{"formula": "rhombohedral PtAuBi₂", "sg": "R3̄m, rhombohedral", "xc": "DFT-r2SCAN", "density of states within about 0.2 eV of the Fermi energy [states/eV per atom]": 0.432, "mean Fermi velocity ⟨vF⟩ [10⁵ m/s]": 9.440}
{"formula": "Nb5Ru6Pd", "sg": "Immm", "case": "(001) surface, 6.4 Å film", "xc": "DFT (LDA)", "density of states within about 0.2 eV of the Fermi energy [states/eV per atom]": 1.069}
{"formula": "BaPtAl2", "sg": "R3m", "case": "(11-20) surface, 4.4 Å film", "xc": "DFT-r2SCAN", "density of states within about 0.2 eV of the Fermi energy [states/eV per atom]": 0.799}
{"formula": "tetragonal LaRhGa", "sg": "P4/nmm, tetragonal", "xc": "WC", "density of states within about 0.2 eV of the Fermi energy [states/eV per atom]": 0.768}
{"formula": "orthorhombic La₃Ni₂Si₃", "sg": "Cmcm, orthorhombic", "case": "(001) facet, d_slab = 7.6 Å", "xc": "N12", "density of states within about 0.2 eV of the Fermi energy [states/eV per atom]": 1.335}
{"formula": "monoclinic La₃Co₂Ge₄", "sg": "C2/m, monoclinic", "xc": "HISS", "density of states within about 0.2 eV of the Fermi energy [states/eV per atom]": 0.275}
{"formula": "monoclinic Ta₄W₃Mo₄", "sg": "C2/m, monoclinic", "case": "(110) facet, d_slab = 13.3 Å", "xc": "HSE12s", "density of states within about 0.2 eV of the Fermi energy [states/eV per atom]": 0.583}
{"formula": "GdPt₂In", "case": "thin film exposing the (101̄0) face, about 8 Å thick, with lanthanum in place of the outermost gadolinium", "xc": "DFT-r2SCAN", "density of states within about 0.2 eV of the Fermi energy [states/eV per atom]": 0.461, "degree of spin polarisation around EF [%]": 4.10, "highest spin magnetic moment among all atomic sites [μ_B]": 6.813}